Calculated properties

Calculations on the MgHfIr2 (110) surface (space group Fm-3m) (thickness t = 11.2 Å) with optB88-vdW (remark: doubtful: it includes the strain energy of another functional's geometry) yield a surface energy of 2.15 J/m2.
With DFT-PBEsol, we obtain for the Ta2RuCoSi2 (11-20) surface (space group R-3m) (thickness t = 5.9 Å) a surface energy of 2.17 J/m2.
Calculations on the TaIr3 (0001) surface (space group R-3m) (thickness t = 11.1 Å) with rev-vdW-DF2 (remark: doubtful: it includes the strain energy of another functional's geometry) yield a surface energy of 2.99 J/m2.
With DFT-HSE06, we obtain for the δ-Pd2Al3 (10-10) surface (thickness t = 14.6 Å) (remark: doubtful: it includes the strain energy of another functional's geometry) a surface energy of 1.91 J/m2.
Calculations on the MnFe2 (001) surface (space group Fmmm) (thickness t = 6.0 Å) with PET-OMat-S (machine-learned potential) yield a surface energy of 2.50 J/m2.
Calculations on the (311) surface of Pt3Al (space group Pm-3m) (7.0 Å film) with MACE-MPA-0 (machine-learned potential) yield a surface energy of 1.88 J/m2.
Calculations on the CaBi2O4 (110) surface (space group C2/m) (thickness t = 13.3 Å) with DFT-r2SCAN yield a surface energy of 0.65 J/m2.
Calculations on the KSnH (010) surface (space group P21/m) (thickness t = 9.2 Å) with DFT-PBEsol yield a surface energy of 0.45 J/m2.
Calculations on the YHfIr2 (110) surface (space group P4/mmm) (thickness t = 6.8 Å) with DFT-PBEsol yield a surface energy of 1.72 J/m2.
With DFT (LDA), we obtain for the (11-20) surface of CsRbZn2P2 (space group P-3m1) (6.1 Å film) (remark: doubtful: it includes the strain energy of another functional's geometry) a surface energy of 0.53 J/m2.
Calculations on the Nb3WMo2 (010) surface (space group Cm) (thickness t = 9.6 Å) with optB88-vdW (remark: doubtful: it includes the strain energy of another functional's geometry) yield a surface energy of 3.28 J/m2.
Calculations on the Y3CuAl3Ge2 (10-10) surface (space group P-62m) (thickness t = 18.1 Å) with r2SCAN-L (remark: doubtful: it includes the strain energy of another functional's geometry) yield a surface energy of 1.07 J/m2.